- hydroxylated monoclinic HfO2(-111), with 2.3 terminal OH and 2.3 bridging OH per nm², surface Hf atom (bonded to 7 O; 1.8 Å below the adsorbate-free surface's top heavy atom) beside reacted HBr (split into Br (on Hf) and H (on O)), coverage 0.76 per nm²: r²SCAN ΔSCF on r²SCAN+rVV10 geometries (remark: its lab check passed, but had no case like this; other products may be lower; less sure for a transition metal in a compound) ΔEB(Hf 4f7/2) relative to the substrate line 0.16 eV, ΔBE_initial(Hf 4f7/2) vs. substrate peak 0.06 eV, relaxation contribution to the Hf 4f7/2 chemical shift with respect to the substrate peak 0.10 eV
- SiCl3I* on Si-terminated TiSi2(021) (C49 phase, cell with a < c < b): rev-vdW-DF2 ΔZPVE on adsorption 0.02 eV, Bader charge on the adsorbate (net) -0.04 e, adsorption-induced work function shift Δφ for a surface area of 1.36 nm² per adsorbate -0.03 eV, upper end of the adsorbate's harmonic vibrational spectrum 576 cm^-1
- hexagonal close-packed Tl: r²SCAN + Boltzmann transport with electron-phonon scattering (remark: the phonons aren't converged) electrical resistivity due to phonon scattering at 295 K, current along a 22.9 μΩ-cm, ρph along the c axis at 295 K 15.6 μΩ-cm, resistivity due to phonon scattering at T = 295 K (1/σ_avg, with σ averaged over directions) 19.8 μΩ-cm, EMFP at 295 K (ρλ product / phonon-limited resistivity) 5.72 nm
- gas-phase dissociative ionization e⁻ + IrCp(CO)(OH2) → IrCp(CO) + H2O⁺ + 2 e⁻: ωB97M-V//ωB97X-D3(BJ) (remark: not checked against measurements; a ground state's spin is unsure) thermochemical reaction threshold ΔE(0 K) 13.32 eV
- zinc-blende ZnS in F-43m, Al on Zn's site, in its lowest form at each charge: HSE06 (remark: not checked against measurements) elastic dipole P at charge +1, Fermi level at the valence band maximum, with Pij = P δij (positive for expansion of the host) 1.0 eV
- gaseous FeMe, name: methyliron: PBE0-D3(BJ)//ωB97X-D3(BJ) (remark: not checked against measurements) vertical IP 7.02 eV, adiabatic ionization energy 7.01 eV, vertical electron affinity EA_v 0.70 eV, adiabatic electron affinity Eea 0.77 eV, vertical photodetachment energy of the anion 0.82 eV
- the aqueous cleavage of the Ge-H bond of GeH2(GeH3)-H (a cluster model of germanium) by OH⁻, 3 further explicit waters, etchant at 1 mol/L, an alternative to the lowest path found, direct path with no adduct: LC-ωPBE-D3(BJ)/SMD//B3LYP-D4 (remark: this method missed its lab check; ωB97M-V's barriers for Ge and SiGe are far above those from measured etch rates) largest free energy barrier at 25 °C measured from the reactants or any preceding minimum 142.2 kJ/mol
- HfO2/SiO2 on Si(110), O atom (bonded to 2 Si at 1.62 to 1.65 Å with an angle of 138°; 3.3 Å from the defect's centre; 0.7 Å into the amorphous SiO2 from the Si/SiO2 interface at the channel's upper face) at a Si dangling bond (backed by three Si, a centre of the Pb family) (charge +1; 1.1 Å into the Si from the Si/SiO2 interface at the channel's upper face) in a stack: HSE06 ΔSCF (remark: atoms' shifts narrowly missed their lab check; one small model of the interface) O 1s binding energy shift with respect to the average peak position within the amorphous SiO2 on top of the channel without the defect -0.05 eV